First-principles data

formula; system; method; remark; result
polar o-phase (Pca21) HfO2 (101) film with 8 layers of metal ions and vacuum on both sides; polar c axis, F⁻ adsorption on the positive face and H⁺ adsorption on the negative face, 1 of each per 36 Å² surface cell; r2SCAN+rVV10; "not checked against measurements; the bare film is only metastable"; energy change from the bare film (per pair of charges put on the faces, taking up HF, negative if favorable) -4.154 eV
free-standing Hf0.5Zr0.5O2 slab (parent phase: non-polar orthorhombic Pbcn, orientation: (100), cation layers: 6); orientation referred to a 4.9 Å × 5.7 Å × 5.2 Å cell, cation planes alternately Hf and Zr, 1 surface O per 30 Å² on each face replaced with 2 F apiece; HSE06 on r2SCAN+rVV10 geometries; "not checked against measurements; the bare film is only metastable"; "energy change from the bare film (per O replaced by 2 F, taking up HF and giving off H2O, negative if favorable) -2.728 eV; change in ionisation energy from the bare film (from the bulk band edge, mean of both faces) 0.80 eV"